DFT results

* Rh2Ta (Immm), using the TaPt2 cell parameters: BEEF-vdW density of states within about 0.2 eV of the Fermi level 1.194 states/eV per atom, mean Fermi velocity 2.935 10⁵ m/s
* Sn4SiGe3 (R3m): r²SCAN volume 28.5 Å³ per atom
* Pt3Se4 (R-3m): r2SCAN+rVV10 volume 20.1 Å³ per atom
* NiRbO6I (P312), under 1.5 GPa pressure: HSE change in volume -2.684 %